| crystal | symmetry | case | measured | theory | remark | result |
|---|---|---|---|---|---|---|
| rock-salt zinc oxide | - | - | ZnO (wurtzite, P63mc): shear modulus 45 GPa, Young's modulus 126 GPa (Voigt average from measured single-crystal stiffnesses), Poisson's ratio 0.353 (Voigt average from measured single-crystal stiffnesses) | MACE-MPA-0 (machine-learned potential) | - | isotropic shear modulus μ (Hill approximation) 67.05 GPa; E_VRH 179.2 GPa; elastic stiffness constant C11 241.7 GPa; elastic stiffness constant C12 153.1 GPa; elastic stiffness constant C44 88.50 GPa; Poisson's ratio (Voigt–Reuss–Hill average) 0.337 |
| TiWGa6 | C2/m, monoclinic | - | - | DFT (PBE) | - | lattice constant a 9.466 Å; cell length b 3.786 Å; c 7.625 Å; crystal density 8.627 g/cc; average nearest-neighbor distance 2.681 Å; β angle of the conventional unit cell 113.7 deg |
| Pt2GeSi | - | (100)-oriented film, ~8 Å slab cut parallel to {110} of the tetragonal parent structure, with Ta occupying the outermost Ge sites | - | DFT (PBE) | - | work function φ 4.70 eV |
| HgZnSeTe | P3m1 | neutral Se vacancy, 36-atom cell, from the pure elements | - | MACE-MPA-0 (machine-learned potential) | - | E_f 1.70 eV |
| TaWSi2C4 | P3m1, trigonal | neutral Ta vacancy, cell size N_atoms = 32 | - | DFT (PBE) | - | mean density of states in a window of roughly ±0.4 eV centred on EF 0.305 states/eV per atom |
| HfPtSi | F-43m, cubic | neutral Hf vacancy, cell size N_atoms = 24 | - | rSCAN | - | calculated maximum gap around the Fermi energy 0.943 eV; calculated E_gap (HOMO-LUMO) 0.000 eV |
| AlB2-type yttrium diboride | P6/mmm, hexagonal | - | - | PET-OMAD-S (machine-learned potential) | - | isotropic shear modulus μ (Hill approximation) 139.6 GPa; E_VRH 321.5 GPa; elastic stiffness constant C11 329.1 GPa; elastic stiffness constant C12 50.50 GPa; elastic stiffness constant C13 78.29 GPa; elastic stiffness constant C33 312.6 GPa |
| niobium monoxide (NbO) | - | (110)-oriented film, ≈8 Å thick, Nb → W substitution at the outermost Nb sites | - | DFT (PBEsol) | doubtful: the result may have an error that comes from the set-up or the analysis | nearest-neighbour separation between a substitutional atom and the host film 2.106 Å |
| anti-NiAs-type niobium nitride | - | - | a = 2.968, c = 5.549 Å (δ', anti-NiAs type, 298 K); NbN (phase not stated): density 8470 kg/m³ | DFT (PBEsol) | - | lattice constant a 2.957 Å; c 5.506 Å; crystal density 8.515 g/cc; average nearest-neighbor distance 2.193 Å; shortest interatomic distance 2.193 Å |
| barium zirconate (BaZrO3) | P4/mmm, tetragonal | neutral Ba vacancy, (001) biaxial strain ε = +1.5%, 30-atom cell, relative to the pure elements | - | WC | doubtful: it includes the strain energy of another functional's geometry | E_f 9.28 eV |
| Zn2InGaAl2O8 | C2/m, monoclinic | - | - | DFT (PBEsol) | - | mean atomic volume 10.5 Å3/atom |
| SnGe7SSe7 | Pm, monoclinic | neutral Ge interstitial, 32-atom simulation cell, with respect to the elemental phases | - | optB88-vdW | doubtful: it includes the strain energy of another functional's geometry | E_f 2.21 eV |
| magnesium oxide (MgO) | Pm-3n, cubic | (0 0 1) facet, 9.4 Å slab | MgO (Fm-3m): ionisation energy 6.7 eV (MIES) | HSE06@PBE | - | ionization energy 5.58 eV |
| molybdenum sulfide selenide (MoSeS) | C2/m, monoclinic | nanosheet, 1L | - | PBE+D3(BJ) | - | CBM depth below vacuum 3.89 eV |
| tetragonal germania | - | neutral O vacancy, cell size N_atoms = 24 | - | DFT (PBEsol) | - | average outward displacement of the defect's nearest neighbors -0.052 Å; maximum atomic displacement in the host lattice 0.109 Å |
| sodium hexafluorobismuthate (NaBiF6) | Fm-3m, cubic | (0 0 1) facet, 4.3 Å slab | - | DFT (PBEsol) | - | CBM depth below vacuum 6.50 eV |
| MnNiTi2O6 | R3, rhombohedral | substitutional Ga impurity at the Ti site (site 1 of 2), 1 in every 8 substituted | - | MS2 | not the ground state | net spin magnetisation per cell 27 Bohr magnetons; highest spin magnetic moment among all atomic sites 4.316 Bohr magnetons |
| Tl | P63/mmc | neutral O interstitial, under -1% of biaxial strain in the (0001) plane, 36-atom cell, from the pure elements | - | DFT (r2SCAN) | - | E_f -1.13 eV |
| Y3Sc2AlN6 | P3m1 | - | - | MACE-MPA-0 (machine-learned potential) | - | elastic stiffness constant C44 115.0 GPa; Poisson's ratio (Voigt–Reuss–Hill average) 0.241 |
| Janus SnSSe | P3m1 | sheet, 3 layers | - | PBE+D3(BJ) | doubtful | ionization energy 5.65 eV |
| Si5Ge3 | P1, triclinic | - | - | DFT (PBE) | - | mean density of states in a window of roughly ±0.4 eV centred on EF 0.141 states/eV per atom; mixing energy relative to Si and Ge in the Ia-3 structure 22.85 meV per atom |
| BeTiCTe | R3m, rhombohedral | - | - | DFT (PBEsol) | - | lattice constant a 3.320 Å; c 18.82 Å |
| Pb2STe (11-20) | P3m1, trigonal | 8.6 Å slab | - | HSE06@PBE | - | CBM depth below vacuum 3.71 eV |
| Hf4CN | Cmmm, orthorhombic | - | - | SevenNet-0 (machine-learned potential) | - | mean atomic volume 16.0 Å3/atom |
| SnCdSeTe | R3m | (11-20) surface, 6.5 Å film | - | DFT (PBE) | - | average nearest-neighbor distance 2.758 Å; height difference between the highest and lowest nuclei in the film 5.405 Å; shortest interatomic distance 2.667 Å |
| Hf4S5Se3 | Cm | sheet, 2 layers | - | HSE06@PBE | - | ionization energy 6.41 eV |
| CsGaTeS | Cc, monoclinic | - | - | DFT (PBE) | - | mean atomic volume 39.0 Å3/atom |
| Zr3TiN2 | Amm2 | (010) surface, 15.4 Å film | - | DFT (PBEsol) | - | work function φ 3.39 eV |
| Ga3AsSb2 | P3m1, trigonal | neutral antisite Ga on the As sublattice, 24-atom simulation cell, with respect to the elemental phases | - | DFT (PBEsol) | - | E_f 1.36 eV |
| matlockite-type BaFI (1 0 0) | - | 9.2 Å slab | - | HSE06@PBE | - | CBM depth below vacuum 1.26 eV |
| HgZnS2 | Cm | Se substituting for S (site 3 of 6), 1 in 18 | - | DFT (r2SCAN) | - | lattice constant a 14.83 Å; cell length b 3.979 Å; c 9.633 Å; average bond length at the dopant site (4 nearest neighbors) 2.533 Å; per-atom volume change ΔV/V0 0.814 % |
| Bi4TeS5 | - | sheet | - | DFT (PBE) | - | hole eff. mass (directional harmonic avg.) 1.066 m₀; E_mix (reference: Bi2Te3 and Bi2S3 sheets of the same type) 47.92 meV per atom |